Formula & Theory & Remark & Result \\
\hline
orthorhombic ZnSiN$_{2}$ (100)/zircon-type CaCrO$_{4}$ (110) heterojunction & r2SCAN+rVV10 with HSE06 band edges & - & valence band offset ΔE$_{v}$ (positive if lower in CaCrO$_{4}$) 1.86 eV; conduction band offset ΔE$_{c}$ (positive if lower in CaCrO$_{4}$) 3.18 eV \\
Immm Nb3B4(101) on P21/c Bi2O3(11-1) & r2SCAN+rVV10 with HSE06 band edges & this method failed a lab check: a barrier's change between two metals on one substrate & Schottky barrier to the conduction band 0.754 eV; Schottky barrier to the valence band 2.31 eV \\
Sc$_{3}$Mg deposited on ZrO$_{2}$ & r2SCAN & a learned potential made the glass; this method failed a lab check: effective work function on HfO₂ & effective metal work function 3.54 eV \\
Cmc21 BaZnF4(110) on P-3m1 ThCu2P2(10-11) & r2SCAN+rVV10 with HSE06 band edges & - & valence band offset ΔE$_{v}$ (positive if lower in ThCu$_{2}$P$_{2}$) -4.78 eV; conduction band offset ΔE$_{c}$ (positive if lower in ThCu$_{2}$P$_{2}$) 2.04 eV \\
P4/nmm WO3(001) on P21 HfZrO4(001) [ferroelectric hafnia (100)] & r2SCAN+rVV10 with HSE06 band edges & - & valence band offset ΔE$_{v}$ (positive if lower in HfZrO$_{4}$) -1.34 eV; conduction band offset ΔE$_{c}$ (positive if lower in HfZrO$_{4}$) -5.39 eV \\
tetragonal CuAl$_{2}$ (101) grown on body-centered tetragonal In (101) & r2SCAN+rVV10 & - & work of separation (WoS) 1.40 J/m2; shortest distance across the interface 2.69 angstrom; junction contact potential 0.687 eV \\
orthorhombic La$_{2}$TiO$_{5}$ (100) covered by fcc Ag (110) & r2SCAN+rVV10 with HSE06 band edges & this method failed a lab check: a barrier's change between two metals on one substrate & Schottky barrier to the conduction band 1.65 eV; Schottky barrier to the valence band 3.44 eV \\
Cmc21 K2S3(110) on P63mc InN(0001)A & r2SCAN+rVV10 & - & work of separation (WoS) 0.791 J/m2; shortest distance across the interface 1.59 angstrom; interface dipole Δ -1.31 eV \\